First-principles data

Compound	Symmetry	Functional	Remark	Result
monoclinic HoPr2K3Te6	C2/m, #12	HSE06	4f levels left out	computed band gap 1.88 eV
rhombohedral ZnLi2GeF6	R3, #146	r²SCAN	-	average electron effective mass 0.88 mₑ
tetragonal CaSrCs2As2	P-4m2, #115	HSE06	-	computed band gap 1.95 eV
ZrVO4F	C2/m	HSE06	-	computed band gap 4.18 eV
triclinic MgMoO4·H2O	P-1, #2	r²SCAN	-	band gap pressure coefficient 3.1 meV/GPa; computed band gap volume deformation potential -0.16 eV; bulk modulus of elasticity 50.8 GPa
Zn2VN3	Cmc21	r2SCAN+SOC	-	VB spin splitting 14 meV; spin splitting ΔCB 0.00 meV
monoclinic PaCu2Rb2Se4	C2/m, #12	r2SCAN+rVV10	-	volume 26.1 Å³/atom
monoclinic GaSr2GeP	P21/m, #11	r2SCAN+rVV10 shifted to the HSE06 gap	-	long-wavelength refractive index 3.60; ion-clamped dielectric constant 13.0; real part of the complex refractive index at 589 nm 3.36; long-wavelength Δn 1.075; birefringence Δn at 589 nm 0.739; direct optical absorption onset E_onset at 1 μm⁻¹ 1.11 eV
orthorhombic Al4CoZr	Pmma, #51	r²SCAN	-	wavelength of the dip in reflectivity 490 nm; dip reflectance 49 %
monoclinic Cr8FeMn3O16	Cm, #8	r2SCAN+U	-	principal component of the electric field gradient at the iron site 19.9 ×10²¹ V/m²; EFG asymmetry parameter η at the Fe site 0.00
triclinic CuPd5Zr6	P-1, #2	r²SCAN	-	net magnetic moment μ 0.00 μB per atom
CeCo2Cl8	C2/c	r2SCAN+U+rVV10	-	computed Eg (direct) 0.94 eV
YMgAu6	C2/m	r²SCAN	-	volume 18.6 Å³/atom
monoclinic Y6Si2BiTe3	C2/m, #12	r2SCAN+rVV10	-	electron occupation of the 6p subshell per bismuth atom 3.8; band center ε_6p − EF of occupied Bi states -2.59 eV; electron occupation of the 5s subshell per tellurium atom 1.7; band center ε_5s − EF of occupied Te states -12.20 eV; electron occupation of the 5p subshell per tellurium atom 4.6; band center ε_5p − EF of occupied Te states -3.86 eV
monoclinic VP2O7	P21/c, #14	r2SCAN+U	-	average volume of vanadium atoms by Bader partitioning 6.7 Å³; average volume of phosphorus atoms by Bader partitioning 2.8 Å³; average volume of oxygen atoms by Bader partitioning 15.7 Å³
monoclinic Ir2Zr3Y2	C2/m, #12	r²SCAN	-	real part of the relative permittivity at 633 nm -0.03; absorptive part ε2 of the complex permittivity for 633 nm light 19
Y2Ni3Ge2	C2/m	r²SCAN	-	nearest-neighbour bond length d(Ni–Ge) 2.40 Å; nearest-neighbour bond length d(Y–Ni) 2.85 Å
tetragonal RhRuMn6	P4/mmm, #123	r²SCAN	-	mean imaginary part of the interband dielectric function from 800 to 2500 nm 32
tetragonal MoNb5Sb2	P-4m2, #115	r²SCAN	-	unscreened intraband plasma energy 3.26 eV; minimum unscreened plasma energy over polarizations 3.13 eV; lowest plasmon energy 20.41 eV; solar absorptance αs (opaque) 39 %; T_vis of a 10 nm film 13 %; width of the photon-energy range with hyperbolic dispersion 0.00 eV
orthorhombic Au4Hf	Pnma, #62	r²SCAN	-	ρλ along the worst axis 36.7 ×10⁻¹⁶ Ω m²
Sc3Mg2Ga4	C2/m	r²SCAN	-	mean imaginary part of the interband dielectric function from 800 to 2500 nm 36
monoclinic SnYF7	P21, #4	r2SCAN shifted to the HSE06 gap	-	long-wavelength refractive index 1.45; ion-clamped dielectric constant 2.09; real part of the complex refractive index at 589 nm 1.45; long-wavelength Δn 0.014; birefringence Δn at 589 nm 0.015; constringence 89
triclinic C17H18N2O2	P-1, #2	r2SCAN+rVV10	-	average volume of carbon atoms by Bader partitioning 9.6 Å³; average volume of hydrogen atoms by Bader partitioning 6.6 Å³; average volume of oxygen atoms by Bader partitioning 17.4 Å³; average volume of nitrogen atoms by Bader partitioning 10.7 Å³
Nb4Mo2Al3C3	C2/c	r²SCAN	-	principal component of the electric field gradient at the molybdenum site -1.01 ×10²¹ V/m²; EFG asymmetry parameter η at the Mo site 0.04; magnitude of the Mo quadrupole coupling constant 0.536 MHz; highest ν_NQR(Mo) 0.161 MHz